First-principles data

Li5Rh2AlSi2 (lithium rhodium aluminum silicide) (space group R3m)
functional: r²SCAN
formation energy: -0.52 eV/atom

intermetallic LiBaSn3 (space group R-3m)
functional: r²SCAN
magnetization M: 0.00 μB per atom

Cr2(CN2)3 (space group R-3c)
functional: r²SCAN
maximum atomic magnetic moment μ_max: 2.48 μ_B
Js: 0.57 T
E(lowest non-FM order) − E(FM): 21 meV per magnetic atom

Sn2TeCl2 (space group P-3m1)
functional: HSE
theoretical Eg (direct): 1.86 eV

Zr2HCl4 (space group Pm)
functional: optB86b-vdW
ρ_calc: 4.07 g/cc
energy above the convex hull of competing phases: 72 meV/atom
electronic DOS g(EF): 0.29 per eV per atom

TaO2I (space group Cmcm)
functional: r2SCAN+rVV10
lowest optical phonon frequency: -27 1/cm
wavenumber of the highest vibrational mode at the Brillouin zone center with TO–LO splitting: 789 1/cm

Nd4N3S (space group Pm-3m)
functional: a learned potential, quasi-harmonic to first order, on a structure that the potential relaxed and DFT didn't
MLIP-predicted c-axis CTE at room temperature: 16.0 ppm/°C

LaB2C4 (space group Pmma)
functional: r²SCAN
ρ_calc: 4.31 g/cc
energy above the convex hull of competing phases: 69 meV/atom
E_coh per atom: 6.98 eV/atom
electronic DOS g(EF): 0.17 per eV per atom

CsAlSi (cesium aluminum silicide) (space group P6_3/mmc)
functional: r2SCAN+rVV10
formation energy: -0.08 eV/atom

V3H (vanadium hydride) (space group C2/m)
functional: r²SCAN
magnetization M: 0.00 μB per atom

SrZn2O3 (space group Cmc21)
functional: r²SCAN
remark: without LO-TO splitting
top zone-centre optical mode: 571 1/cm

CeThN2Te (space group P4/nmm), temperature: 300
functional: Boltzmann equation in PET-OMat, on a structure that the potential relaxed and DFT didn't
wave-like tunneling fraction of κL at room temperature from the Boltzmann transport equation with a machine learning potential: 1 %
four-phonon scattering fraction for heat-carrying phonons at room temperature (BTE, MLIP): 10 %
phonon mean free path at which the normalized cumulative κL reaches 0.5 (BTE with an MLFF, T = 300 K): 19.0 nm

BaSn2S3 (space group Cm)
functional: r2SCAN+rVV10
ρ_calc: 4.79 g/cc
energy above the convex hull of competing phases: 49 meV/atom
E_coh per atom: 4.22 eV/atom
experiment: BaSn2S3 (β, orthorhombic): density = 5.055 g/cm³ (powder, calculated from X-ray cell)

Ba2PdH5 (barium palladium hydride) (space group I4mm)
functional: r²SCAN
ρ_calc: 4.88 g/cc
E_coh per atom: 3.01 eV/atom
electronic DOS g(EF): 0.249 per eV per atom

BaHgTe2 (space group I41/amd)
functional: r2SCAN+rVV10
theoretical EP at the smallest direct gap: 0.01 eV

TiNF (space group Pbcm)
functional: r²SCAN
formation energy: -2.51 eV/atom